First-principles data

formula	space group	method	result
In3Zn2La3	No. 71	DFT (r2SCAN)	mean Bader effective charge Q_B of La 1.19 e; mean Bader effective charge Q_B of Zn -0.58 e; mean Bader effective charge Q_B of In -0.80 e
Na4HF3	Pm-3m	DFT (r2SCAN)	mean Bader effective charge Q_B of Na 0.87 e; mean Bader effective charge Q_B of H -0.79 e; mean Bader effective charge Q_B of F -0.90 e
GaY6Si2	No. 71	DFT (r2SCAN)	mean Bader effective charge Q_B of Y 1.09 e; mean Bader effective charge Q_B of Ga -2.50 e; mean Bader effective charge Q_B of Si -2.02 e
YLiRb2F6	No. 225	DFT (r2SCAN)	mean Bader effective charge Q_B of Rb 0.90 e; mean Bader effective charge Q_B of Li 0.93 e; mean Bader effective charge Q_B of Y 2.34 e; mean Bader effective charge Q_B of F -0.84 e
Ga2Ag5La	No. 71	DFT (r2SCAN)	mean Bader effective charge Q_B of La 1.56 e; mean Bader effective charge Q_B of Ag -0.30 e; mean Bader effective charge Q_B of Ga -0.03 e
AgNi2Ca6	No. 71	DFT (r2SCAN)	mean Bader effective charge Q_B of Ca 1.14 e; mean Bader effective charge Q_B of Ni -1.92 e; mean Bader effective charge Q_B of Ag -2.16 e
NbTi2Te	No. 123	DFT (r2SCAN)	mean Bader effective charge Q_B of Ti 0.83 e; mean Bader effective charge Q_B of Nb -0.43 e; mean Bader effective charge Q_B of Te -1.24 e
Zn3Cu2Sr4	No. 12	DFT (r2SCAN)	mean Bader effective charge Q_B of Sr 1.05 e; mean Bader effective charge Q_B of Cu -0.85 e; mean Bader effective charge Q_B of Zn -0.83 e
Sn3Cu4La2Ge	No. 115	DFT (r2SCAN)	mean Bader effective charge Q_B of La 1.52 e; mean Bader effective charge Q_B of Cu -0.39 e; mean Bader effective charge Q_B of Sn -0.34 e; mean Bader effective charge Q_B of Ge -0.48 e
AgNI	No. 14	r2SCAN+rVV10	mean Bader effective charge Q_B of Ag 0.32 e; mean Bader effective charge Q_B of N -0.02 e; mean Bader effective charge Q_B of I -0.30 e
Zn8Co	No. 139	DFT (r2SCAN)	mean Bader effective charge Q_B of Co -0.15 e; mean Bader effective charge Q_B of Zn 0.02 e
AlCuPdLa	No. 160	DFT (r2SCAN)	mean Bader effective charge Q_B of La 1.49 e; mean Bader effective charge Q_B of Pd -1.78 e; mean Bader effective charge Q_B of Cu -0.92 e; mean Bader effective charge Q_B of Al 1.21 e